Simulation summary

[r2SCAN+D4] Cu3TaTe4 [P-43m]: net moment = 0.00 μB/atom
[r²SCAN] PdGa [Pnma]: net moment = 0.00 μB/atom
[r²SCAN] MgCuGa [Imma, no. 74]: net moment = 0.00 μB/atom
[r2SCAN+rVV10] Sc3Te4I [Cm, no. 8]: net moment = 0.00 μB/atom
[r²SCAN] Na3AlO3 [C2/m]: net moment = 0.00 μB/atom
[optB86b-vdW] TlBiCl6 [C2/m]: net moment = 0.00 μB/atom
[r²SCAN] KBaCa2Sb2F [P4/nmm, no. 129]: net moment = 0.00 μB/atom
[r²SCAN] TaAsS2 [R-3m] (remark: the magnetic order is undecided): net moment = 0.17 μB/atom
[r²SCAN] wolframite InTaO4 [P2/c]: net moment = 0.00 μB/atom
[r2SCAN+rVV10] CuPN2 [I-42d]: net moment = 0.00 μB/atom
[r2SCAN+rVV10] lanthanum oxyiodide (LaOI) [P4/nmm, no. 129]: net moment = 0.00 μB/atom
[r²SCAN] molybdenum dichloride dioxide (MoO2Cl2) [Fmm2, no. 42]: net moment = 0.00 μB/atom
[r2SCAN+rVV10] RhSbF8 [P-1]: net moment = 0.00 μB/atom
[r²SCAN] Y2GaSbO7 [Imma, no. 74]: net moment = 0.00 μB/atom
[BEEF-vdW] Pd6Si2P [P-6, no. 174]: net moment = 0.00 μB/atom
[r²SCAN] K3W2Co4As6 [I4/mmm, no. 139]: net moment = 0.00 μB/atom
[GGA-PBE] Pt2Be [Fm-3m, no. 225]: net moment = 0.00 μB/atom
[r²SCAN] LaNiGa2 [Cmmm, no. 65]: net moment = 0.00 μB/atom
[r2SCAN+U] cubic perovskite SrCrO3 [Pm-3m]: net moment = 0.00 μB/atom
[r²SCAN] Sm6Cu16Al7 [Fm-3m, no. 225] (remark: 4f moments left out): net moment = 0.00 μB/atom
[r²SCAN] AgCuBeI4 [I-4]: net moment = 0.00 μB/atom
[r²SCAN] NaLiAl2O4 [R-3m, no. 166]: net moment = 0.00 μB/atom
[r2SCAN+D4] ZnWO4 [P2/c]: net moment = 0.00 μB/atom
[r2SCAN+rVV10] elpasolite cesium sodium lanthanum chloride: net moment = 0.00 μB/atom